DFT results

intermetallic Ca3Au (Cmcm, no. 63) was studied in r2SCAN, where its calculated band gap with SOC equals 0.00 eV. intermetallic Sc3Au2Zn7 (R-3m, no. 166) was studied in r2SCAN, where its calculated band gap with SOC equals 0.00 eV. Within r2SCAN, intermetallic TaVMo2 (Pmma, no. 51) is found to have a calculated band gap with SOC of 0.00 eV. Within r2SCAN, intermetallic FeNiRhIr (Pmm2, no. 25) is found to have a calculated band gap with SOC of 0.00 eV. MnFe3Ir12 (P4/mmm) was studied in r2SCAN, where its calculated band gap with SOC equals 0.00 eV. Sc2ZnSb (Amm2) was studied in r2SCAN, where its calculated band gap with SOC equals 0.00 eV. Within r2SCAN, intermetallic Ag2Au7Zn2 (P-1, no. 2) is found to have a calculated band gap with SOC of 0.00 eV. intermetallic SrIrZn2 (R3m, no. 160) was studied in r2SCAN, where its calculated band gap with SOC equals 0.00 eV. ordered Sr2MgW0.4Mo0.6O6 (C2/m, no. 12) was studied in r2SCAN, where its calculated band gap with SOC equals 2.59 eV. Within r2SCAN, intermetallic Pd8Cu2Sn (C2/m, no. 12) is found to have a calculated band gap with SOC of 0.00 eV. Within r2SCAN, In2TiTa2S6 (C2/m) is found to have a calculated band gap with SOC of 0.00 eV. Hf3MoB4 (Pm) was studied in r2SCAN, where its calculated band gap with SOC equals 0.00 eV. intermetallic Ba2MgPt4In3 (P-4m2, no. 115) was studied in r2SCAN, where its calculated band gap with SOC equals 0.00 eV. CsCuCm2S4 (Cmcm, no. 63) was studied in r2SCAN+rVV10, where its calculated band gap with SOC equals 1.23 eV. Within r2SCAN+rVV10, Fr2CuBrCl3 (I4mm, no. 107) is found to have a calculated band gap with SOC of 0.00 eV. lanthanum rhodium gallium antimonide (LaRh2GaSb) (P4/nmm, no. 129) was studied in r2SCAN, where its calculated band gap with SOC equals 0.00 eV. Within r2SCAN, IrCu8 (I4/mmm) is found to have a calculated band gap with SOC of 0.00 eV. Within r2SCAN, NiAsTe (Pmn2_1, no. 31) is found to have a calculated band gap with SOC of 0.00 eV. Ba2Mg2SnSi (P4mm) was studied in r2SCAN, where its calculated band gap with SOC equals 0.00 eV. intermetallic InGa4Bi (P6/mmm, no. 191) was studied in r2SCAN, where its calculated band gap with SOC equals 0.00 eV. Within r2SCAN, intermetallic Na9Sn4 (P6_3/mmc, no. 194) is found to have a calculated band gap with SOC of 0.00 eV. Within r2SCAN+rVV10, Ag5GaTe6 (C2/m) is found to have a calculated band gap with SOC of 0.00 eV. Within HSE06, La3BiPN (P2_1/m, no. 11) is found to have a calculated band gap with SOC of 0.00 eV. Within r2SCAN, intermetallic La2CoSn2 (C2/m, no. 12) is found to have a calculated band gap with SOC of 0.00 eV.